DFT results

compound	space group	system	theory	remark	maximum zone-center phonon frequency (no LO-TO splitting) [1/cm]
rhombohedral MgZnSe₂	R3m	-	PET-OMat-S (machine-learned potential)	without LO-TO splitting	282
rhombohedral HgZn₄SeTe₄	R3m	-	Stillinger-Weber (force field)	without LO-TO splitting	301
orthorhombic Al₄AsSb₃	Pmm2	-	PBEsol	without LO-TO splitting	347
monoclinic Au₂AgNiIn₂	C2	+2% equibiaxial strain in (010)	PET-OMat-S (machine-learned potential)	without LO-TO splitting	197
orthorhombic VWB₄	Immm	-	HSE06	without LO-TO splitting	898
trigonal Cd₂Mg₂SSe₃	P3m1	-	LDA	without LO-TO splitting	359
rhombohedral Ba₂AuP	R3̄m	-	PET-MAD-S 1.6+D3(BJ) (machine-learned potential)	without LO-TO splitting	195
orthorhombic Cu₂HgGeS₂Se₂	Fmm2	-	r2SCAN	without LO-TO splitting	338
tetragonal Mg₄AgAl	I422	-	PET-OMAD-S (machine-learned potential)	without LO-TO splitting	323
trigonal CsScCdCl₆	P312	-	PET-MAD-S 1.6 (machine-learned potential)	without LO-TO splitting	309
monoclinic Zr₂W	C2/m	-	PBEsol	without LO-TO splitting	194
Cs2Y2MgZnSe6	Amm2	-	r2SCAN	without LO-TO splitting	343
tetragonal Si₅CGe₄	I4̄m2	under +1.2% shear between [110] and [001]	PBEsol	without LO-TO splitting	517
InGaAl2O6	R3m	-	r²SCAN+D3(BJ)	without LO-TO splitting	732
trigonal KCdBiCl₆	P312	-	PBEsol	without LO-TO splitting	246
monoclinic Bi₂Si₂O₇	C2/m	P = 12 GPa	r²SCAN+D3(BJ)-ATM	without LO-TO splitting	1013